First-principles data

PBEsol+SOC gives ScPd6Sb (scandium palladium antimonide) [P4/mmm, tetragonal] a superconducting temperature at other mu star (0.10) of 0.00 K and a superconducting temperature at other mu star (0.16) of 0.00 K.
DFT-r2SCAN predicts that CaAg4Zn2 [I4/mmm] has a superconducting temperature at other mu star (0.10) of 0.33 K and a superconducting temperature at other mu star (0.16) of 0.00 K.
PBEsol+SOC gives TaFeP [Pnma] a superconducting temperature at other mu star (0.10) of 0.00 K and a superconducting temperature at other mu star (0.16) of 0.00 K.
DFT-r2SCAN predicts that D0a Ni3Mo has a superconducting temperature at other mu star (0.10) of 0.20 K and a superconducting temperature at other mu star (0.16) of 0.00 K.
PBEsol+SOC predicts that Ba5Al5Pb [P-6m2] has a superconducting temperature at other mu star (0.10) of 0.41 K and a superconducting temperature at other mu star (0.16) of 0.00 K.
DFT-r2SCAN predicts that LiRh2Si2 [P4/mbm] has a superconducting temperature at other mu star (0.10) of 0.38 K and a superconducting temperature at other mu star (0.16) of 0.00 K.
DFT-r2SCAN gives TiNb3V8 [P3m1] a superconducting temperature at other mu star (0.10) of 6.2 K and a superconducting temperature at other mu star (0.16) of 2.9 K.
PBEsol+SOC predicts that Ni3Sn [P63/mmc] has a superconducting temperature at other mu star (0.10) of 0.00 K and a superconducting temperature at other mu star (0.16) of 0.00 K.
DFT-r2SCAN gives orthorhombic Y3Ge5 a superconducting temperature at other mu star (0.10) of 6.1 K and a superconducting temperature at other mu star (0.16) of 3.7 K.
DFT-r2SCAN predicts that intermetallic Sr2IrPt3Al4 [P-4m2, tetragonal] has a superconducting temperature at other mu star (0.10) of 0.15 K and a superconducting temperature at other mu star (0.16) of 0.00 K.
PBEsol+SOC predicts that Sc3As2Te [P6_3/mmc, hexagonal] has a superconducting temperature at other mu star (0.10) of 0.00 K and a superconducting temperature at other mu star (0.16) of 0.00 K.
PBEsol+SOC gives intermetallic BaNiSn3 [I4mm, tetragonal] a superconducting temperature at other mu star (0.10) of 0.00 K and a superconducting temperature at other mu star (0.16) of 0.00 K.
DFT-r2SCAN gives antiperovskite Pt3SrP a superconducting temperature at other mu star (0.10) of 12 K and a superconducting temperature at other mu star (0.16) of 10 K.
DFT-r2SCAN gives Zr6RuTe2 (zirconium ruthenium telluride) [P-62m, hexagonal] a superconducting temperature at other mu star (0.10) of 3.0 K and a superconducting temperature at other mu star (0.16) of 1.3 K.
DFT-r2SCAN predicts that NiAs-type BiPt has a superconducting temperature at other mu star (0.10) of 1.2 K and a superconducting temperature at other mu star (0.16) of 0.40 K.
DFT-r2SCAN gives intermetallic ScCuGa2 [Cmcm, orthorhombic] a superconducting temperature at other mu star (0.10) of 0.16 K and a superconducting temperature at other mu star (0.16) of 0.00 K.
DFT-r2SCAN gives intermetallic SrPd2Al [Pmmn, orthorhombic] a superconducting temperature at other mu star (0.10) of 0.00 K and a superconducting temperature at other mu star (0.16) of 0.00 K.
DFT-r2SCAN gives intermetallic CaPdAl [Pbcm, orthorhombic] a superconducting temperature at other mu star (0.10) of 0.00 K and a superconducting temperature at other mu star (0.16) of 0.00 K.
PBEsol+SOC gives ScHfN2 [P4/mmm] a superconducting temperature at other mu star (0.10) of 1.3 K and a superconducting temperature at other mu star (0.16) of 0.14 K.
PBEsol+SOC gives Pt5ZnP (platinum zinc phosphide) [P4/mmm, tetragonal] a superconducting temperature at other mu star (0.10) of 0.00 K and a superconducting temperature at other mu star (0.16) of 0.00 K.
PBEsol+SOC gives intermetallic Ta2Nb3Mo2 [R-3m, rhombohedral] a superconducting temperature at other mu star (0.10) of 4.0 K and a superconducting temperature at other mu star (0.16) of 1.6 K.
DFT-r2SCAN gives B20 SnRh a superconducting temperature at other mu star (0.10) of 0.00 K and a superconducting temperature at other mu star (0.16) of 0.00 K.